Formula & System & Functional & Remark & Result \\
\hline
bare a-HfO$_2$ & tricarbonyl(trimethylenemethane)ruthenium adsorbed on a full inhibitor layer of (dimethylamino)trimethylsilane (bound by SiMe3(NMe2) → SiC3H9* + C2H6N*; 0.8 per nm²), supercell area of 1.19 nm² & transition-state theory on ωB97M-V//r2SCAN+rVV10 & not checked against measurements; one patch of a glass that a learned potential made; with estimated vibrations & Arrhenius activation energy E$_a$,des for desorption of the intact molecule, T = 250 °C 1.00 eV; base-10 logarithm of the rate constant for desorption of the intact molecule in s⁻¹ at 150 °C 5.9; base-10 logarithm of the rate constant for desorption of the intact molecule in s⁻¹ at 250 °C 8.2; base-10 logarithm of the rate constant for desorption of the intact molecule in s⁻¹ at 350 °C 9.7 \\
W (110), bare & reaction [C2H3O2]* + WF6 → F* + [C2H3O2]WF5* at a full inhibitor layer of acetic acid (bound by AcOH → C2H3O2* + ½ H2; 7.4 per nm²), less one molecule per cell,, 1.48 nm² slab cell, gas phase at 10 Pa & transition-state theory on rev-vdW-DF2//r2SCAN+rVV10 & not checked against measurements; a higher saddle may lie on the way; an unconfirmed saddle; the adsorbed precursor is ionized, so this holds only at about one per cell; the product can fall back, so it assumes a further step that takes 1 s; with estimated vibrations & log10 of net reaction events per site per second at 250 °C, disregarding competing reactions -21.4; log10 of net reaction events per site per second at 400 °C, disregarding competing reactions -16.8; log10 of net reaction events per site per second at 550 °C, disregarding competing reactions -14.9 \\
bare TiN(100) surface & reaction MoCl5 → MoCl4* + Cl* at a full inhibitor layer of benzoic acid (bound by PhCOOH → C7H5O2* + ½ H2; 5.6 per nm²), less one molecule per cell,, supercell area of 1.78 nm² & rev-vdW-DF2//r2SCAN+rVV10 & not checked against measurements & reaction energy to the adsorbed products, relative to the separated reactants -1.17 eV \\
methyl-functionalized amorphous SiO$_2$ (model of SiOCH) with 2.8 Si-CH$_3$/nm² and 1.4 OH/nm² & reaction O-H* + Co(iPr-amd)2 → O-Co(iPr-amd)* + HiPr-amd (Co(iPr-amd)2 = bis(N,N'-diisopropylacetamidinato)cobalt), 1.45 nm² slab cell, gas phase at 10 Pa & transition-state theory on optB88-vdW//r2SCAN+rVV10 & not checked against measurements; one patch of a glass that a learned potential made; the slab may have a lower form & k$_B$ T² d ln k$_{des}$/dT for the gaseous product at 250 °C 1.17 eV; base-10 logarithm of the product desorption rate constant in s⁻¹ at 250 °C 8.2 \\